formula; symmetry; case; theory; remark; result
AuBiF4; I41/amd; -; r²SCAN+D4; -; hole mass (harmonic mean over directions) 5.976 m_e
NiBi2; C2/m; uniaxial strain ∥ [001]: +2.4%, transverse dimensions constant; PET-OMat-S (machine-learned potential); -; "energy relative to the unstrained cell 3.488 meV/atom; uniaxial stress, positive in tension 1.822 GPa"
BaZn2MgSi2O8; P-3; -; LDA; -; volume 11.2 Å³/atom
Cd2Sn2As2BiSb; C2; -; GGA-PBEsol; -; energy of formation 0.01 eV/atom
LiAg2SbS4; I-4; -; r²SCAN; -; lowest optical phonon at the zone centre (negative if imaginary) 28.03 cm⁻¹
Ta2Se; P4/nmm; +2.4% uniaxial strain along [100]; HSE06+D3(BJ); -; "density of states within about 0.2 eV of the Fermi level 0.390 states/eV per atom; energy relative to the unstrained cell 6.274 meV/atom; uniaxial stress, positive in tension 4.468 GPa"
SiSSe; Ima2; under 6 GPa pressure; HSE06+D3; without LO-TO splitting; top optical phonon 618 cm-1
wurtzite SiGe; P63mc; -; r²SCAN; doubtful: two programs disagree under PBEsol; "mean lattice thermal conductivity at 300 K 119.2 W/(m K); lattice thermal conductivity across the c axis at 300 K 124.7 W/(m K); lattice thermal conductivity along the c axis at 300 K 108.2 W/(m K); mean lattice thermal conductivity at 300 K with a single isotope of each element 172.3 W/(m K)"
HfSi; Cmcm; -; r²SCAN; -; density of states within about 0.2 eV of the Fermi level 0.243 states/eV per atom
WV3C4; Pmm2; -; HISS; -; density of states within about 0.2 eV of the Fermi level 0.396 states/eV per atom
PbPtS3Te; P3m1; -; r²SCAN+rVV10; -; density of states within about 0.2 eV of the Fermi level 0.344 states/eV per atom
K2AgNbO4; I-4; -; sX-LDA; -; calculated band gap 3.82 eV